Calculated properties

Q: What does GW (G0W0@r²SCAN) give for In3Ga2P4Sb (space group Cm)?
A: The calculated band gap E_g is 1.27 eV.

Task: estimate the M06-SX result for Cd2Zn2STe3 (space group Pm).
Answer: calculated band gap E_g 0.91 eV

Task: estimate the DFT-HSE06 result for ordered MgS0.2Se0.8 (space group Immm).
Answer: calculated band gap E_g 2.70 eV

Task: estimate the DFT-HSE06 result for LiAgTa2O6 (space group R3).
Answer: calculated band gap E_g 3.86 eV